Within PBEsol, a (001) slab of monoclinic Rh-Co-Ni-Al compound RhCo3Ni2Al6 (space group C2/m) (film 12.2 angstroms in thickness) is found to have a N(E) within ~0.2 eV of EF of 0.554 states/eV per atom and a largest local spin magnetic moment μ_spin of 0.000 Bohr magnetons.
A thin (100)-oriented layer of NiS2 (nickel sulfide) (approx. thickness 9 Å, Se instead of the outermost S) was studied in r2SCAN, where its N(E) within ~0.2 eV of EF equals 0.662 states/eV per atom.
A (100) slab of tetragonal Mo-Rh-Pt compound MoRh4Pt4 (space group I4/mmm) (film 8.2 angstroms in thickness) was studied in MS-B86bl, where its N(E) within ~0.2 eV of EF equals 1.506 states/eV per atom.
An ultrathin sheet of monoclinic PtPd3Se8 (platinum palladium selenide) (space group C2/m) (2 layers thick) was studied in r2SCAN, where its N(E) within ~0.2 eV of EF equals 0.334 states/eV per atom.
Within r2SCAN+rVV10, a (101) slab of ThCr2Si2-type As2BaRu2 (space group I4/mmm) (film 7.8 angstroms in thickness) is found to have a N(E) within ~0.2 eV of EF of 0.786 states/eV per atom.
A (11-20) slab of rhombohedral Sr-Rh-Ga compound Sr2RhGa (space group R3m) (film 8.6 angstroms in thickness) was studied in HSE06 (remark: doubtful), where its N(E) within ~0.2 eV of EF equals 0.487 states/eV per atom.
Within HSE06, a (010) slab of monoclinic V-Rh compound V4Rh (space group C2/m) (film 6.2 angstroms in thickness) is found to have a N(E) within ~0.2 eV of EF of 0.699 states/eV per atom.
The (11-20) surface of Ta2TiSiC4 (space group P3m1) (6.5 Å film) was studied in PBEsol, where its N(E) within ~0.2 eV of EF equals 0.398 states/eV per atom.
Within PBEsol, a (10-10) film of PtAg5 (about 13 Å thick ({11-20} on the underlying hexagonal axes)) is found to have a N(E) within ~0.2 eV of EF of 0.300 states/eV per atom.
A thin (010)-oriented layer of Sc3Ta2NbC6 (scandium tantalum niobium carbide) (t_film ≈ 14 Å, surface ∥ parent {11-20}_hex) was studied in BEEF-vdW, where its N(E) within ~0.2 eV of EF equals 0.247 states/eV per atom.
Within HSE06, a thin (110)-oriented layer of La-Ag-Cu compound LaAgCu (thickness ≈ 8 Å, indices referred to the ordered cell) is found to have a N(E) within ~0.2 eV of EF of 0.567 states/eV per atom.
Within r2SCAN+SOC, a (110) slab of monoclinic Nb-W compound NbW4 (space group C2/m) (film 12.7 angstroms in thickness) is found to have a N(E) within ~0.2 eV of EF of 0.599 states/eV per atom.